Simulation summary

hybrid DFT (HSE06) predicts that RhInNa$_{2}$Cl$_{6}$ (R3) (on the lattice of Na2LiRhCl6) has a theoretical energy gap of 2.8 eV.
r2SCAN+SOC gives MgZr3Pt2CuAl2 (Amm2) (remark: doubtful: it includes the strain energy of another functional's geometry) a ΔH$_{f}$ of -0.8 eV atom⁻¹.
rVV10 predicts that SnZrHfSe$_{6}$ (P312) has a wavenumber of the lowest-lying optical phonon at the Brillouin zone centre (negative if imaginary) of 35.01 cm⁻¹.
DFT (r2SCAN) predicts that ZnCd$_{2}$BeS$_{4}$ (R3m) (+2.4% uniaxial strain along [11-20]) has an ε$_{s}$ of 10.
DFT (r2SCAN) predicts that AgPdSr$_{2}$ (P4/mmm) has a theoretical energy gap of 0.0 eV.
hybrid DFT (HSE06) gives Al$_{2}$CuCo$_{3}$ (P4mm) (remark: doubtful: it relaxed to a cell whose proportions differ from the given one's by over 8%; without LO-TO splitting) a maximum zone-center phonon frequency (no LO-TO splitting) of 305 cm⁻¹.
PET-OMat-S (machine-learned potential) gives TiZrC (P$\bar{6}$2m) a V/N of 13 Å3/atom.
DFT (LDA) gives PdSe$_{2}$Br$_{2}$Cl$_{4}$ (P$\bar{1}$) a theoretical smallest direct gap of 1.546 eV.
DFT (PBEsol) predicts that Ni$_{5}$V (C2/m) (+0.5% uniaxial strain along [001]) has a wavenumber of the lowest-lying optical phonon at the Brillouin zone centre (negative if imaginary) of 183.3 cm⁻¹.
DFT (LDA) gives TaNb3P2N2 (Cm) (remark: doubtful: it includes the strain energy of another functional's geometry) an E$_{mix}$ (ref. TaNb$_{3}$P$_{4}$ and TaNb$_{3}$N$_{4}$, both Cm) of 254.5 meV/atom.
hybrid DFT (HSE06) gives Mg$_{4}$Na$_{2}$Cs$_{2}$As$_{3}$P (I4mm) (at 2 GPa) a theoretical energy gap of 1.6 eV.
DFT (PBEsol) predicts that Zr$_{2}$Y$_{2}$O$_{7}$ (C2/m) has a wavenumber of the lowest-lying optical phonon at the Brillouin zone centre (negative if imaginary) of 68.34 cm⁻¹, an orientation-averaged phonon thermal conductivity at 300 K of 4.005 W/m-K and a lattice thermal conductivity (κ$_{xx}$ + κ$_{yy}$ + κ$_{zz}$)/3 at 300 K with one isotope per element of 4.011 W/m-K.
DFT (r2SCAN) gives Ga$_{3}$AsSb$_{2}$ (P3m1) (at 4 GPa) a unit-cell parameter a of 4.148 Å, a lattice parameter c of 10.17 Å, a mass density of 5.784 g/cm^3, an average distance from each atom to its closest neighbor of 2.504 Å, a smallest first-neighbour distance of arsenic of 2.414 Å and a d$_{max}$ from As to its first coordination shell of 2.500 Å.
PET-OMat-S (machine-learned potential) gives WNi6Zn (P4/mmm) (remark: without LO-TO splitting) a maximum zone-center phonon frequency (no LO-TO splitting) of 274 cm⁻¹.
HISS+SOC predicts that HfNbRh6 (P4/mmm) has a near-Fermi-level density of states (DOS, window half-width ≈ 0.2 eV) of 0.368 states/eV per atom.
DFT (r2SCAN) gives In2Ga5P4As3 (Cm) a wavenumber of the lowest-lying optical phonon at the Brillouin zone centre (negative if imaginary) of 54.93 cm⁻¹.